Computed values

Formula & Space group & Method & Result \\
\hline
SnPdS$_{3}$ & C2/m, No. 12 & r²SCAN+rVV10 & mean energy of the filled sulfur 3p states measured from the valence band edge -2.88 eV \\
PuHgH$_{2}$Cl$_{8}$ & P-1, No. 2 & r²SCAN+rVV10 & mean energy of the filled hydrogen 1s states measured from the valence band edge -5.48 eV; number of electrons in occupied 3p states per Cl atom 5.3; mean energy of the filled chlorine 3p states measured from the valence band edge -1.89 eV \\
Ag$_{2}$Gd$_{2}$SeS$_{3}$ & Cm, No. 8 & DFT (r2SCAN) & mean energy of the filled selenium 4p states measured from the valence band edge -2.48 eV; number of electrons in occupied 3p states per S atom 4.8; mean energy of the filled sulfur 3p states measured from the valence band edge -2.87 eV \\
HgPb$_{3}$I$_{6}$Br$_{2}$ & C2/m, No. 12 & r²SCAN+rVV10 & mean energy of the filled iodine 5p states measured from the valence band edge -1.42 eV; number of electrons in occupied 4p states per Br atom 5.4; mean energy of the filled bromine 4p states measured from the valence band edge -1.97 eV \\
K2NpSnCl8 & P2/m & r²SCAN+U & mean energy of the filled tin 5s states measured from the valence band edge -4.57 eV; number of electrons in occupied 5p states per Sn atom 1.2; number of electrons in occupied 3p states per Cl atom 5.5; mean energy of the filled chlorine 3p states measured from the valence band edge -2.52 eV \\
K2ScUTe4 & P2/m & r²SCAN+rVV10 & mean energy of the filled uranium 5f states measured from the valence band edge -0.30 eV; number of electrons in occupied 5s states per Te atom 1.7; mean energy of the filled tellurium 5s states measured from the valence band edge -11.36 eV; number of electrons in occupied 5p states per Te atom 4.8; mean energy of the filled tellurium 5p states measured from the valence band edge -2.96 eV \\
BaHfSeS2 & P4/mmm & r²SCAN+rVV10 & mean energy of the filled sulfur 3p states measured from the valence band edge -2.52 eV \\
PuScNa$_{2}$Te$_{4}$ & P2/m, No. 10 & r²SCAN+rVV10 & mean energy of the filled tellurium 5s states measured from the valence band edge -10.67 eV; number of electrons in occupied 5p states per Te atom 4.7; mean energy of the filled tellurium 5p states measured from the valence band edge -2.26 eV \\
Sr$_{2}$GeSb$_{2}$ & P2$_{1}$/c, No. 14 & r²SCAN+rVV10 & mean energy of the filled antimony 5p states measured from the valence band edge -1.77 eV \\
Cs2ThSnTe4 & P2/m & r²SCAN+rVV10 & mean energy of the filled tin 5s states measured from the valence band edge -5.46 eV; number of electrons in occupied 5p states per Sn atom 1.8; number of electrons in occupied 5s states per Te atom 1.7; mean energy of the filled tellurium 5s states measured from the valence band edge -10.51 eV; number of electrons in occupied 5p states per Te atom 4.7; mean energy of the filled tellurium 5p states measured from the valence band edge -1.93 eV \\
K2GeAs2 & Ibam & r²SCAN+rVV10 & mean energy of the filled arsenic 4s states measured from the valence band edge -9.88 eV; number of electrons in occupied 4p states per As atom 4.0; mean energy of the filled arsenic 4p states measured from the valence band edge -1.83 eV \\
AgCeCl$_{6}$ & C2/m, No. 12 & r²SCAN+rVV10 & mean energy of the filled chlorine 3p states measured from the valence band edge -1.90 eV \\